Computed values

YNb3O6 in P-62m was studied in r²SCAN, where its Debye mean of the sound speeds equals 4.50 km/s, its highest sound speed in any direction equals 8.04 km/s, its lowest sound speed in any direction equals 3.28 km/s, its acoustic impedance of a polycrystal equals 43.1 MRayl and its least lattice thermal conductivity at 300 K by Cahill's model equals 1.26 W/(m K).
Ti2SiAsTe2 in P-4m2 was studied in rev-vdW-DF2, where its net magnetic moment equals 0.0 μB per atom.
Within r²SCAN, orthorhombic perovskite neodymium indate is found to have a formation energy of -2.8 eV per atom.
Sr2IrAl in P-6m2 was studied in r²SCAN, where its calculated band gap equals 0.0 eV.
guanajuatite (bismuth(III) selenide) was studied in r²SCAN+D4, where its density equals 7.56 g/cm³ and its energy above competing phases equals 12 meV/atom. Measurements on Bi2Se3 (R-3m) find a density of 7.27 g/cm³ (solid at its melting point).
Within r²SCAN+rVV10, SrPb2As2 in P-3m1 is found to have a density of 7.04 g/cm³, an energy above competing phases of 14 meV/atom and a cohesive energy of 3.52 eV/atom.
Within r²SCAN, V2Ni in I4/mcm is found to have a net magnetic moment of 0.0 μB per atom.
brannerite-type magnesium metavanadate in C2/m was studied in r²SCAN+rVV10, where its density equals 3.76 g/cm³, its energy above competing phases equals -11 meV/atom and its cohesive energy equals 5.90 eV/atom.